{"formula": "(100) HfF4 surface", "case": "reaction Hf* + 4 F* + 3 HBr(g) → Hf vacancy + HfFBr3(g) + 3 HF(g) at a top Hf atom (originally bonded to 6 F), 1.52 nm² cell", "xc": "RPBE//r2SCAN+rVV10", "remark": "r2SCAN+rVV10 missed its lab check on which materials etch", "overall reaction energy per atom removed [eV]": 1.49}
{"formula": "pseudomorphic Ti/Pt(100)", "xc": "GGA-PBEsol", "remark": "the same calculation in r2SCAN+rVV10 missed its lab check on wetting", "ΔE_f (ML 1) per atom vs. unstrained bulk metal, negative for wetting [eV]": -0.99, "ΔE per atom for adding monolayer 2 from unstrained bulk metal [eV]": -0.26, "ΔE per atom for adding monolayer 3 from unstrained bulk metal [eV]": 0.04, "surface energy change Δγ at 1 ML, with the film metal referenced to its bulk [J m-2]": -2.06, "mean adatom binding energy in the first ML, gas-phase atom reference (positive = bound) [eV]": 6.81, "energy of the substrate-capped first monolayer relative to the uncapped overlayer, per film atom [eV]": -1.79}
{"formula": "GaMe3 adsorbed on bare GaN(10-10)", "case": "coverage 1.01 per nm², intact", "xc": "ωB97M-V//r2SCAN+rVV10", "remark": "not checked against measurements; at best metastable, as a reacted form is lower in r2SCAN+rVV10", "E_slab+ads − E_slab − E_ads,free [eV]": -1.75}
{"formula": "amorphous oxide with a metal composition of In:Ga:Zn = 2:1:2", "case": "metal atom (of those within 4 Å) whose 1s level changes most at interstitial H (charge +1)", "xc": "HSE06 ΔSCF on r2SCAN geometries", "remark": "not checked against measurements; a learned potential made the glass; without the cell's charged background, about 0.2 eV higher per unit of positive charge; some sites aren't minima in HSE06; some sites include a lasting rearrangement of the glass", "site-averaged Zn 2p CLS (7 Zn sites, site BE minus mean Zn BE in the defect-free film) [eV]": 0.02, "Zn 2p CLS (min. of 7 Zn sites, site BE minus average Zn BE in the defect-free film) [eV]": -0.44, "maximum ΔE_B(Zn 2p) over 7 Zn-occupied sites, referenced to the mean for Zn in the defect-free film [eV]": 0.24}
{"formula": "hydroxylated (-111) surface of monoclinic HfO2 with terminal and bridging OH coverages of 2.3 and 2.3 nm⁻², respectively", "case": "reaction SiMe3(NMe2) → SiMe3* + NMe2* (with further changes of bonds; SiMe3(NMe2) = (dimethylamino)trimethylsilane), 1.31 nm² cell, gas at 10 Pa", "xc": "transition-state theory on HSE06-D3(BJ)//r2SCAN+rVV10", "remark": "r2SCAN+rVV10 missed its lab check on sticking probabilities; a lower path may exist; with estimated vibrations", "log10 of the forward rate constant from the adsorbed state (s⁻¹) at 250 °C": 0.7}
{"formula": "bare W(110)", "case": "one impact of a neutral 50 eV Ar atom, incident along the normal, aimed at a point 0.1 Å from the highest W atom, on a line that passes 0.10 Å from W at the top and 1.48 Å from W 2.1 Å below the top, slab at 0 K", "xc": "r2SCAN molecular dynamics", "remark": "one trajectory, not a mean", "final kinetic energy E_k of the atoms left behind after a 421 fs simulation [eV]": 6.04, "ΔE_pot at end of run (421 fs) [eV]": 11.22, "E_diss (damping into the surrounding solid, end of the 421 fs run) [eV]": 9.39}
{"formula": "Ru(0001) with one atom added on the surface", "case": "reaction Ru* + 2 Hacac(g) → Ru(acac)2(g) + H2(g) at the added Ru atom (originally bonded to 3 Ru), 1.57 nm² cell", "xc": "r2SCAN+rVV10", "remark": "not checked against measurements", "overall reaction energy per atom removed [eV]": 0.56}
{"formula": "Al7BN8", "sg": "Cm", "case": "B-site Mo, an ordered alloy", "xc": "r²SCAN", "shortest Mo–N separation, defect charge -1 [Å]": 2.16, "off-centre displacement of the Mo atom at charge -1 [Å]": 0.28}
{"formula": "protolysis reaction WCl5(g) + (CH3)3CNH2(g) → W((CH3)3CNH)Cl4(g) + HCl(g)", "xc": "r2SCAN-D4//ωB97X-D3(BJ)", "remark": "the same calculation in ωB97M-V missed its lab check on transition metals' reaction enthalpies; strong spin-orbit coupling is left out", "molar reaction enthalpy Δ_rH at T = 298 K [kJ mol⁻¹]": -26.1}
{"formula": "alpha-quartz SiO2", "case": "As–N defect pair (As_Si–N_O), in its lowest form at each charge", "xc": "HSE", "remark": "not checked against measurements", "(1+/0) charge transition level above the VBM [eV]": 1.57, "∂(ε(+1/0) − E_VBM)/∂P [meV/GPa]": 30, "d(E_C − E_T)/dp, +1/0 level [meV/GPa]": 75}
{"formula": "polar orthorhombic (Pca21) HfO2 with Y on 12.5% of the cation sites and compensating vacancies on 3.12% of the O sites, with the dopants clustered on neighbouring sites", "case": "stress-free, Hf28Y4O62 cell, single domain, axis 1 the long one and 3 along the polarization as counted from fluorite", "xc": "r2SCAN+rVV10", "remark": "functionals disagree widely", "piezoelectric tensor component e33 at fixed internal coordinates [C/m²]": 0.50, "internal-strain part of the piezoelectric stress constant e33 [C/m²]": -0.43}
{"formula": "clean Ge(001)-2×1", "case": "band of the rock of SiH2 bonded to Ge and Si (mixed with the rock of SiH3 bonded to Si; one mode per cell) at the reacting site after the step Si2H6(g) → Si2H5* + H* (at neighbouring atoms of two dimers in one row (bare Ge and bare Ge)), 2.6 nm² cell", "xc": "rev-vdW-DF2", "remark": "the product may have lower forms", "harmonic normal-mode frequency [1/cm]": 326}
{"formula": "product complex of the gas-phase protolysis Ru(EtCp)(dmpd) + CH3OH → Ru(CH3O)(dmpd) + EtCpH", "case": "singlet; EtCpH: 1-ethylcyclopentadiene, dmpd: 2,4-dimethylpentadienyl", "xc": "r2SCAN-D4//ωB97X-D3(BJ)", "remark": "not checked against measurements", "H_rel (298 K, separated reactants as zero) [kJ mol⁻¹]": 97.4}
{"formula": "gaseous Rh(CO)(NH3)", "case": "name: ammine(carbonyl)rhodium", "xc": "ωB97M-V//ωB97X-D3(BJ)", "remark": "a ground state's spin is unsure", "energy change of the cation on relaxation from the neutral geometry [eV]": -0.20}
{"formula": "amorphous oxide of In and Ga in the atomic ratio 1:1", "case": "Ga atom (bonded to 4 O; 2.65 Å from the defect) at an O vacancy (charge 0; the missing O was bonded to 1 In and 3 Ga; nearest metals In at 1.5 Å, Ga at 1.6 Å, Ga at 2.7 Å, Ga at 2.7 Å and Ga at 3.1 Å)", "xc": "HSE06 on r2SCAN geometries", "remark": "such values missed their lab check; a learned potential made the glass; includes a lasting rearrangement of the glass", "gallium-71 quadrupolar coupling C_Q [MHz]": -23.2}
{"formula": "HCl adsorbate on a fluorinated m-ZrO2(-111) slab, 18.0 F atoms/nm²", "case": "coverage 0.75 per nm², intact", "xc": "r2SCAN+rVV10", "remark": "the surface is metastable, as it has a lower form; a bond of the surface opens", "surface deformation energy [eV]": 0.26, "molecular deformation energy on adsorption [eV]": 0.01, "interaction energy of the strained adsorbate and surface in the distortion/interaction analysis [eV]": -0.66, "dispersion component of the adsorption energy from the nonlocal correlation functional [eV]": -0.16, "ΔE_ZPE on adsorption [eV]": 0.06, "highest adsorbate harmonic frequency [1/cm]": 2687}
{"formula": "gas-phase dissociative electron attachment e⁻ + GaMe(NMe3) → Ga(NMe3) + CH3⁻", "xc": "CCSD(T)//ωB97X-D3(BJ)", "remark": "not checked against measurements", "0 K thermochemical limit for the reaction [eV]": 2.60}
{"formula": "antipolar orthorhombic (Pbca) Hf0.5Zr0.5O2 with Lu on 12.5% of the cation sites and Nb on 12.5% of the cation sites", "case": "stress-free, one quasi-random Hf12Zr12Lu4Nb4O64 cell", "xc": "r2SCAN+rVV10", "average Bader charge per Lu atom [e]": 2.22, "average Bader charge per Hf atom [e]": 2.73, "average Bader charge per Zr atom [e]": 2.69, "average Bader charge per Nb atom [e]": 2.88, "average Bader charge per O atom [e]": -1.33}
{"formula": "aqueous species Ni(SO4)2(H2O)4²⁻", "case": "octahedral, triplet, ligand bound by 2 sulfuryl O; ligand, in any protonation state: sulfate", "xc": "ωB97M-V/SMD//B3LYP-D4 with no outer waters", "HOMO eigenvalue [eV]": -9.653, "energy of the lowest unoccupied molecular orbital (which may be diffuse) [eV]": 0.738, "ΔG_solv (implicit solvent) [kJ mol⁻¹]": -841.4, "dipole moment (origin at the center of mass) [D]": 16.74}
{"formula": "diamond cubic Si", "sg": "Fd-3m", "case": "B on Si's site next to interstitial Mn, charge +1, spin 5/2, about C3v symmetry", "xc": "r2SCAN on HSE06 geometries", "total spin population on the B atoms [electrons]": 0.07, "total spin population on the Mn atoms [electrons]": 3.82, "total spin population on the Si atoms [electrons]": 1.10}
{"formula": "Langmuir–Hinshelwood step Ti(CH3CH(CH2)CH3)Br3(ad) + H(ad) → TiBr3(ad) + CH3CH(CH3)CH3(ad) on Al3Ti(110) with Al termination", "xc": "r2SCAN+rVV10//rev-vdW-DF2", "remark": "this method puts whole depositions too far uphill; may include the slab's own magnetism; the program warned about an electronic state", "ΔE_rxn (species adsorbed separately) [eV]": -0.54}
{"formula": "elementary step cyclo[CH(O)CH2CH2CHCHCH2CH2CH]* + O* -> cyclo[CCH2CH2CH(O)CHCH2CH2CH]* + OH* on the Rh(211) surface", "xc": "harmonic transition-state theory on rev-vdW-DF2", "remark": "this method missed its lab check on barriers", "log10(k_f/s⁻¹) at 200 °C, per site at unit coverages": 1.1, "log10(k_f/s⁻¹) at 300 °C, per site at unit coverages": 3.2, "log10(k_f/s⁻¹) at 400 °C, per site at unit coverages": 4.7, "log10 of the backward rate constant in site⁻¹ s⁻¹ at 300 °C and unit coverages": 0.1}
{"formula": "rutile-structured SnO2(110) after surface fluorination to 9.3 F/nm²", "case": "reaction Sn* + 4 F* + 4 Sn(acac)2(g) → Sn vacancy + Sn(acac)4(g) + 4 SnF(acac)(g) at a top Sn atom (originally bonded to 5 O and 1 F), 1.29 nm² cell", "xc": "ωB97M-V//r2SCAN+rVV10", "remark": "r2SCAN+rVV10 missed its lab check on which materials etch; sensitive to the slab's thickness", "overall reaction energy per atom removed [eV]": 5.45}
{"formula": "a shorted capacitor of polar (Pca21) Hf0.5Zr0.5O2 (001) between Nb(110) electrodes", "case": "8 cation planes thick, ordered alloy, bcc Nb strained to fit the film, abrupt single-domain model, polarization counted from cubic fluorite", "xc": "PBEsol with a finer k-mesh on r2SCAN+rVV10 geometries", "remark": "the same calculation in HSE06 missed its lab check", "Φ_n (P pointing away from the interface) [eV]": 0.94, "electron barrier height for polarization directed toward the interface [eV]": 0.74, "hole barrier height for polarization directed away from the interface [eV]": 3.12, "hole barrier Φ_h at the interface with positive bound polarization charge [eV]": 3.32}